Simulation summary

We ran r2SCAN on a Zn atom (neighbours O at 1.94, 1.96, 1.99 and 2.12 Å; nearest metal Zn at 3.07 Å; 2.71 Å from the defect) at interstitial H (charge +1; as a hydroxyl; nearest metals In at 2.6 Å, Zn at 2.7 Å, Zn at 2.7 Å, Zn at 2.7 Å and Ga at 3.3 Å) in amorphous InGaZnO4 with a low mass density of 5.24 g cm⁻³ (remark: such values missed their lab check; a learned potential made the glass) and found that its ⁶⁷Zn C_Q is 13.0 MHz and its EFG tensor asymmetry is 0.71.
We ran ωB97M-V without VV10//ωB97X-D3(BJ) on gaseous HfF4(CO) (name: carbonyltetrafluorohafnium) and found that its μ is 2.49 D.
When the reaction Hf(NMe2)4 → C8H23HfN4* + H* (by C-H scission; Hf(NMe2)4 = tetrakis(dimethylamido)hafnium) at a full inhibitor layer of acetylacetone (enol) (bound by Hacac → C5H7O2* + ½ H2; 2.7 per nm²) on clean W(110) (1.48 nm² cell, gas at 10 Pa) is calculated with transition-state theory on r2SCAN+rVV10 (remark: not checked against measurements; a product has no bond to the surface, and might desorb; an unconfirmed saddle; with estimated vibrations), the decadic logarithm of the reverse reaction rate constant, k in s⁻¹, at 250 °C is 3.8.
We ran PBEsol on the band of the O-H stretch of OH bonded to Si (one mode per cell) at the reacting site after the step O-H* + Mo(NtBu)2(NMe2)2 → O-Mo(NtBu)2(NMe2)* + HNMe2 on α-cristobalite SiO2(101) slab bearing 4.9 single silanols (≡Si-OH) per square nanometer of surface (1.6 nm² cell) (remark: not checked against measurements; the product may have lower forms) and found that its IR intensity per cell with the field normal to the surface is 1.0 km/mol.
When the 1/6⟨20-23⟩ partial dislocation in zinc oxide (#186) (Burgers vector 1/6⟨2-203⟩, line along ⟨11-20⟩, fault plane (0001), lowest core structure found, dipole array with cores 13 Å apart) is calculated with HSE06 on r2SCAN geometries (remark: this method missed its lab check), the energy of the highest occupied state above the bulk valence band maximum, taken over both cores, for a bulk band gap of 2.54 eV is 1.01 eV and the lowest unoccupied level relative to the bulk VBM (over both cores, bulk band gap 2.54 eV) is 2.27 eV.
We ran r2SCAN on Si_i at the Si core of the Frank partial (vacancy type) in silicon carbide (#186) (4H polytype, Burgers vector 1/4[0001], line along ⟨11-20⟩, fault plane (0001), lowest core structure found, one defect per 12.3 Å of line) (remark: not checked against measurements) and found that its +2/+1 charge-state transition energy at the dislocation core, referenced to the bulk valence band edge is 0.85 eV, its +1/-2 charge-state transition energy at the dislocation core, referenced to the bulk valence band edge is 1.45 eV, its charge transition level ε(+3/+2) in the bulk, relative to the VBM is 0.53 eV and its charge transition level ε(+2/0) in the bulk, relative to the VBM is 1.81 eV.
When the reaction Mo* + HCOOH(g) → Mo(HCOO)(g) + 0.5 H2(g) at the added Mo atom (originally bonded to 4 Mo) on Mo(110) carrying one adatom (1.75 nm² cell) is calculated with rev-vdW-DF2//r2SCAN+rVV10 (remark: not checked against measurements), the net reaction energy per atom removed is 4.73 eV.
When interstitial F in ZnTe (F-43m) is calculated with r2SCAN+rVV10, the nearest-neighbour F–Zn distance, charge state +1 is 2.01 Å.